DFT results

zirconium diboride (ZrB2) [P6/mmm, #191], Y on the Zr site by DFT-r2SCAN → Bader charge of Y 1.55 e, magnetic moment of Y 0 μB, relaxation volume 4.5 Å³, shortest Y-B distance 2.58 Å, shortest Y-Zr distance 3.17 Å
nickel monoaluminide (NiAl) [Pm-3m, #221], vacancy-assisted Y migration, on the Al sublattice, in a pair with one Al vacancy by DFT-r2SCAN → Bader charge of Y (at the transition state) 1.46 e, magnetic moment of Y (at the transition state) 0 μB, relaxation volume (at the transition state) 14.4 Å³, shortest Y-Ni distance (at the transition state) 2.57 Å, shortest Y-Al distance (at the transition state) 2.94 Å
an extra Y atom in fluorosilicate glass (SiOF) with 7% F, charge +1, mean over cells by DFT-r2SCAN (remark: the glass is a bond-switching model; charge or spin leaves the guest in some cells; an electronic state is unsure) → Bader charge of Y (at the transition state of migration) 2.13 e, net spin moment (at the transition state of migration) 0.0 μB, distance from Y to its nearest atom (at the transition state of migration) 2.06 Å, strain energy of the glass (at the transition state of migration) 8.13 eV
an extra Y atom in organosilicate glass (SiCOH) with one methyl group to three Si, charge +1, mean over cells by DFT-r2SCAN (remark: the glass is a bond-switching model; a saddle is unconfirmed) → Bader charge of Y (at the transition state of migration) 1.71 e, net spin moment (at the transition state of migration) 0.0 μB, distance from Y to its nearest atom (at the transition state of migration) 1.99 Å, strain energy of the glass (at the transition state of migration) 7.17 eV
an extra Y atom in amorphous In2O3, charge +3, mean over cells by DFT-r2SCAN (remark: a learned potential made the glass) → Bader charge of Y (at the transition state of migration) 2.19 e, net spin moment (at the transition state of migration) 0.0 μB, distance from Y to its nearest atom (at the transition state of migration) 2.11 Å, strain energy of the glass (at the transition state of migration) 7.33 eV
α-quartz germanium dioxide [P3_121, #152], complex formed by Y on the Ge site and Y on the Ge site, charge 0, atom: Y with 6 O at 2.10 to 2.85 Å, part of the defect by DFT-r2SCAN → Bader charge of Y (ground state) 2.29 e
monoclinic zirconia [P2_1/c, #14], complex formed by Y on the Zr site and Cl on the O site, charge 0, on the O site with 3 Zr at 2.05 to 2.16 Å, atom: Y with 6 O at 2.17 to 2.35 Å and 1 Cl at 2.69 Å, part of the defect by DFT-r2SCAN → Bader charge of Y (ground state) 2.22 e
cubic yttrium oxide, complex formed by the O self-interstitial and Al on the Y site, charge 0, on the Y site with 6 O at 2.25 to 2.33 Å, atom: Y with 7 O at 2.23 to 2.46 Å, 2.5 Å from the defect by DFT-r2SCAN → Bader charge of Y (ground state) 2.20 e, change in the Bader charge of Y (from the perfect crystal) 0.00 e
single Y impurity in carbon-doped silicon oxide (SiCOH) with 25% CH2 bridging, charge state q = 0, lowest-energy site per supercell, averaged over supercells by DFT-r2SCAN (remark: the glass is a bond-switching model) → Bader charge of Y 1.87 e, net spin moment 1 μB
substitutional Y on the Ni site in amorphous Ni55W45, averaged over sites by DFT-r2SCAN (remark: a learned potential made the glass) → Bader charge of Y 1.40 e, Bader volume of Y 12.4 Å³, magnetic moment of Y 0 μB, distance from Y to its nearest atom 2.44 Å